{"compound": "MgZnSe2", "space_group": "P-4m2, #115", "system": "Ru_i center, chemically ordered alloy", "method": "r2SCAN+rVV10 with HSE06 band edges", "remark": "a lower state may be missing; such peaks were too low in GaN", "luminescence band maximum for radiative capture of an electron by the defect with charge +2 [eV]": 1.25}
{"compound": "MgZn3Se4", "space_group": "P-43m, #215", "system": "O_i center, chemically ordered alloy", "method": "r2SCAN with HSE06 band edges", "remark": "a lower state may be missing; such peaks were too low in GaN", "luminescence band maximum for radiative capture of an electron by the defect with charge +1 [eV]": 2.04}